DFT-HSE06 gives Rb2ScNpTe4 (space group P2/m) a theoretical band gap of 1.4 eV.
DFT-r2SCAN predicts that Ca2NbIr3 (space group P63/mmc) has a DOS at the Fermi level of 0.54 per eV per atom.
DFT-r2SCAN gives Sr3Pd4In4 (space group I-43m) a plasma frequency of 2.79 eV, a vF,rms of 5.37 ×10⁵ m/s and a ρ0λ product of 35.6 ×10⁻¹⁶ Ω m².
DFT-r2SCAN gives AgInO(SO4) (space group C2/c) a per-atom electron population of the occupied S(3p) states of 1.2, an occupied S 3p band centre relative to the VBM of -7.60 eV, a per-atom electron population of the occupied O(2p) states of 4.9 and an occupied O 2p band centre relative to the VBM of -3.91 eV.
DFT-r2SCAN predicts that Sr2Ag12In5 (space group R-3m) has an unscreened free-electron (Drude) plasma energy of 4.10 eV, a lowest plasmon energy ħω_pl of 8.47 eV, a localised surface plasmon Q factor (−ε1/ε2) for 633 nm light of 1.6, a solar absorptance of an opaque sample of 24 %, a daylight transmittance of a 10 nm film of 34 % and a spectral width of the indefinite-permittivity range of 0.00 eV.
DFT-r2SCAN predicts that Ba2WN3 (space group P-1) has an electron effective mass of 0.71 m_e.
DFT-r2SCAN gives Fe2CoAl2B2 (space group Cmmm) a d ln μ/d ln V of the magnetic moment μ of 1.34 and an incompressibility K of 195 GPa.
DFT-r2SCAN predicts that KTl2PaF8 (space group I-4m2) has a hole effective mass in the ab plane of 3.1 m_e.